Simulation summary

Within r²SCAN+rVV10 with HSE06 band edges, a MgCl2/ZrS2 van der Waals heterostructure (remark: this method failed a lab check: barrier for holes) is found to have a valence-band offset (ZrS2 minus MgCl2) of 2.18 eV.
a MoTeS/MoxW1−xTe2 (x = 0.75) van der Waals heterostructure was studied in r²SCAN+rVV10 with HSE06 band edges (remark: this method failed a lab check: barrier for holes), where its valence-band offset (Mo0.75W0.25Te2 minus MoTeS) equals 1.08 eV.
Within r²SCAN+rVV10 with HSE06 band edges, a SnS2/MoO3 van der Waals heterostructure (remark: this method failed a lab check: barrier for holes) is found to have a valence-band offset (MoO3 minus SnS2) of -2.05 eV.
a SnS2/BiOI van der Waals heterostructure was studied in r²SCAN+rVV10 with HSE06 band edges (remark: this method failed a lab check: barrier for holes), where its valence-band offset (BiOI minus SnS2) equals 0.579 eV.
Within r²SCAN+rVV10 with HSE06 band edges, SnS on ZrNI (remark: this method failed a lab check: barrier for holes) is found to have a valence-band offset (ZrNI minus SnS) of -0.341 eV.
an InSe/HfNI van der Waals heterostructure was studied in r²SCAN+rVV10 with HSE06 band edges (remark: this method failed a lab check: barrier for holes), where its valence-band offset (HfNI minus InSe) equals 1.20 eV.
Within r²SCAN+rVV10 with HSE06 band edges, a GaGeTe/GaS van der Waals heterostructure (remark: this method failed a lab check: barrier for holes) is found to have a valence-band offset (GaS minus GaGeTe) of -1.52 eV.
Within r²SCAN+rVV10 with HSE06 band edges, a Bi2Te3/MoS2 van der Waals heterostructure (remark: this method failed a lab check: barrier for holes) is found to have a valence-band offset (MoS2 minus Bi2Te3) of -0.556 eV.
a SnSe/PtSeS van der Waals heterostructure was studied in r²SCAN+rVV10 with HSE06 band edges (remark: unreliable, as it has next to no gap; this method failed a lab check: barrier for holes), where its valence-band offset (PtSeS minus SnSe) equals -1.52 eV.
Within r²SCAN+rVV10 with HSE06 band edges, a WSe2/MoxW1−xS2 (x = 0.25) van der Waals heterostructure (remark: this method failed a lab check: barrier for holes) is found to have a valence-band offset (Mo0.25W0.75S2 minus WSe2) of -0.721 eV.
a PbO/WS2 van der Waals heterostructure was studied in r²SCAN+rVV10 with HSE06 band edges (remark: this method failed a lab check: barrier for holes), where its valence-band offset (WS2 minus PbO) equals -0.351 eV.
Within r²SCAN+rVV10 with HSE06 band edges, a LaOI/PdSe2 van der Waals heterostructure (remark: this method failed a lab check: barrier for holes) is found to have a valence-band offset (PdSe2 minus LaOI) of 1.06 eV.
Within r²SCAN+rVV10 with HSE06 band edges, a Mg(OH)2/WSi2N4 van der Waals heterostructure (remark: this method failed a lab check: barrier for holes) is found to have a valence-band offset (WSi2N4 minus Mg(OH)2) of -0.0749 eV.
Within r²SCAN+rVV10 with HSE06 band edges, an InOBr/MoSTe van der Waals heterostructure (remark: this method failed a lab check: barrier for holes) is found to have a valence-band offset (MoSTe minus InOBr) of 3.10 eV.
Within r²SCAN+rVV10 with HSE06 band edges, PbBi2Te4 on PtS2 (remark: this method failed a lab check: barrier for holes) is found to have a valence-band offset (PtS2 minus PbBi2Te4) of -1.25 eV.
a ZrSeS/PtTe2 van der Waals heterostructure was studied in r²SCAN+rVV10 with HSE06 band edges (remark: unreliable, as it has next to no gap; this method failed a lab check: barrier for holes), where its valence-band offset (PtTe2 minus ZrSeS) equals 1.39 eV.